{"formula": "Ni2Co2Fe3Mn", "sg": "Fmmm", "case": "ε_biax = +2% in the (001) plane", "xc": "PET-OMat-S (machine-learned potential)", "total energy per atom referenced to zero strain [meV/atom]": 7.586, "average in-plane normal stress (+ tensile, − compressive) [GPa]": 5.052}
{"formula": "InAl5N6", "sg": "P3m1", "case": "-0.8% biaxial strain in the (0001) plane", "xc": "DFT (LDA)", "strain perpendicular to the (0001) plane [%]": 0.488}
{"formula": "fergusonite yttrium niobate", "case": "+0.75% [001] uniaxial strain", "xc": "HSE06@PBE", "calculated bandgap energy [eV]": 5.59, "measured": "unstrained YNbO4 (C2/c): optical gap 4.1 eV (absorbance spectrum)"}
{"formula": "NbTa2N3", "sg": "P-6", "xc": "DFT-PBEsol", "remark": "doubtful", "average DOS within approximately ±0.2 eV of the Fermi level [states/eV per atom]": 0.111}
{"formula": "SnHfS4", "case": "nanosheet", "xc": "PBEsol+SOC", "ionisation energy [eV]": 6.45}
{"formula": "CoNiO3", "sg": "R-3", "case": "-4.5% biaxial strain in the (0001) plane", "xc": "DFT (LDA)", "average DOS within approximately ±0.2 eV of the Fermi level [states/eV per atom]": 0.459, "spin polarization ratio near the Fermi energy [%]": 71.35, "maximum spin magnetic moment on a single atom [μB]": 0.703}
{"formula": "Al2YLuO6", "sg": "P-3m1", "xc": "MACE-MPA-0+D3(BJ) (machine-learned potential)", "bulk modulus [GPa]": 178}
{"formula": "CdHgS2", "sg": "P-4m2", "xc": "DFT-PBEsol", "remark": "without LO-TO splitting", "highest optical phonon frequency at Γ [cm-1]": 280}